Calculated properties

With GGA-PBEsol, we obtain for orthorhombic Zr2NbRu3Si3 (space group Amm2) (-3% strain along [010], no Poisson relaxation) a ⟨dNN⟩ of 2.510 Å, a shortest Zr–neighbor distance in the first coordination shell of 2.704 Å and a longest Zr–X distance (X = first-shell neighbor) of 3.030 Å.

Calculations on tetragonal Mg4SSeTe2 (space group P-42m) with GGA-PBEsol yield an electron effective mass of 0.22 m0.

With rev-vdW-DF2, we obtain for rhombohedral NiZnO2 (space group R-3m) a formation enthalpy of -0.97 eV/atom.

Calculations on CuAu-ordered InGaSb2 (space group P-4m2) (shear strain of +3.6% between the [100] and [001] directions) with r²SCAN yield a strain energy of 4.111 meV atom⁻¹ and a τ of 1.187 GPa.

With GGA-PBEsol, we obtain for tetragonal Cu2InGaSe4 (space group I-4) (+3% [001] uniaxial strain) a mean atomic volume of 23.0 Å^3/atom.

With HSE, we obtain for a sheet of GeSb2SeTe3 (-1.2% biaxial strain in its plane) a computed minimum direct energy gap of 0.785 eV.

Calculations on orthorhombic CsPbI2Br (space group Pmmm) (starting from the P21/m structure) with revPBE+D3(BJ) yield a formation enthalpy of -1.40 eV/atom.

With HSE06@PBE, we obtain for HfSiC2 (space group P63mc) a computed Eg of 1.89 eV.

With PBE+D3(BJ), we obtain for CdI2-type titanium(IV) telluride a density of 6.677 g/cm3, a ⟨dNN⟩ of 2.748 Å, a cell length a of 3.696 Å, a unit-cell edge length c of 6.370 Å and an average nearest-neighbor distance at the 3-coordinate Te site of 2.748 Å. As measured, it has a density of 6.34 g/cm³ (hexagonal) and a = 3.777, c = 6.498 Å (CdI2 type, X-ray diffraction).

With WC, we obtain for trigonal Pb2SbI (space group P3m1) a computed Eg of 0.36 eV.

Calculations on NaInTe2 (space group I4/mcm) with r²SCAN yield a computed minimum direct energy gap of 1.154 eV.

With GGA-PBEsol, we obtain for cubic titania (TiO2) (space group Fm-3m) (constrained to the HfO2 lattice) a c11 of 400.2 GPa, a c12 of -15.37 GPa, a c44 of -1.43 GPa, a Hill shear modulus of 42.52 GPa and a Young's modulus (Voigt–Reuss–Hill average) of 114.6 GPa. Measurements on unstrained TiO2 (rutile, P42/mnm) find a shear modulus of 111 GPa and a Young's modulus of 283 GPa (ceramic).

Calculations on TaNbMo2C2 (space group P3m1) (P3m1 order with 30% unlike pairs) with PET-OMat-S (machine-learned potential) yield a formation enthalpy of -0.37 eV/atom.

Calculations on trigonal Si3CSn2 (space group P3m1) with PET-OMat-S (machine-learned potential) (remark: without LO-TO splitting) yield a highest optical phonon frequency at Γ of 681 cm-1.

With LDA, we obtain for tetragonal manganese distannide (MnSn2) (space group I4/mcm) a computed Eg of 0.00 eV.

With EAM (force field), we obtain for Fe6PdNi (space group P4/mmm) (remark: doubtful: it relaxed to a cell whose proportions differ from the given one's by over 8%) a c44 of 108.4 GPa, a Voigt-Reuss-Hill Poisson ratio ν_VRH of 0.325, a longitudinal wave speed cL in a polycrystal of 5.498 km/s, a S-wave velocity of the polycrystalline material of 2.801 km/s and a Debye temperature from elastic wave velocities of 408.2 K.

Calculations on zinc-blende SiGe with PET-OMAD-S (machine-learned potential) yield a relative energy vs. the Cm polymorph of 0.57 meV atom⁻¹.

Calculations on monoclinic BiTi2SbO6 (space group Cm) with GGA-PBE yield a near-Fermi-level density of states (DOS, window half-width ≈ 0.2 eV) of 0.321 states/eV per atom, a near-EF spin polarization of 60.13 % and a largest single-site spin moment (m_max) of 0.652 μB.

With PET-OMat-S (machine-learned potential), we obtain for Fe2Co5 (space group I4/mmm) (-1.5% biaxial strain in the (001) plane) a mean atomic volume of 11.0 Å^3/atom.

With MACE-MPA-0 (machine-learned potential), we obtain for rhombohedral Li2PtPdZn4 (space group R-3m) (-3% [11-20] uniaxial strain) a strain energy of 0.264 meV atom⁻¹ and a σ_uniaxial (tensile > 0) of 0.268 GPa.

Calculations on tetragonal GeSb2Se4 (space group I-4m2) with GGA-PBE yield a mean atomic volume of 27.1 Å^3/atom.

With GGA-PBEsol, we obtain for cubic TiHfO4 (space group F-43m) a softest optical mode frequency at q = 0 (negative if unstable) of 42.08 cm-1 and a mean electronic dielectric constant ε∞ of 2.711.

With rigid-ion Morse (force field), we obtain for cubic Mg3ZnO4 (space group Pm-3m) (remark: without LO-TO splitting) a highest optical phonon frequency at Γ of 654 cm-1.

With rVV10, we obtain for monoclinic Sn2Ge2SSe3 (space group Pm) (shear strain of +2.25% between the [001] and [100] directions) a direction-averaged hole mass mh (harmonic mean) of 0.687 m0, a strain energy of 0.574 meV atom⁻¹ and a τ of 0.312 GPa.